{"compound": "Y8FeGa2(110)", "space_group": "#12", "system": "9.5 Å film", "method": "HSE03", "theoretical E_g [eV]": 0.0}
{"compound": "SrYAuSe2S", "space_group": "#6", "method": "M08-SO", "theoretical E_g [eV]": 3.4}
{"compound": "Sr3PbO4", "space_group": "#221", "method": "HSE06", "theoretical E_g [eV]": 2.2}
{"compound": "YScGa", "space_group": "P4/nmm", "system": "(100) surface, 12.7 Å film", "method": "HSEsol", "theoretical E_g [eV]": 0.0}
{"compound": "SrPbSi", "space_group": "#62", "method": "r²SCAN", "theoretical E_g [eV]": 0.0}
{"compound": "GeSb2SeTe3", "space_group": "#6", "method": "r2SCAN+rVV10", "theoretical E_g [eV]": 0.3}
{"compound": "ordered Mg0.4Cd0.2Zn0.4Se", "space_group": "#44", "method": "HISS", "theoretical E_g [eV]": 2.8}
{"compound": "TaSn2", "space_group": "I4/mcm", "method": "MS-PBEl", "theoretical E_g [eV]": 0.0}
{"compound": "SrSiH6", "space_group": "R-3m", "method": "WC", "theoretical E_g [eV]": 1.7}
{"compound": "Na5InO4(010)", "space_group": "#59", "system": "7.6 Å film", "method": "HSE06", "theoretical E_g [eV]": 2.6}
{"compound": "In2TiF6", "space_group": "#12", "method": "HSE06", "theoretical E_g [eV]": 2.2}
{"compound": "ordered Ga0.8Al0.2P0.6Sb0.4(010)", "space_group": "#8", "system": "6.1 Å film", "method": "HSEsol+SOC", "theoretical E_g [eV]": 0.7}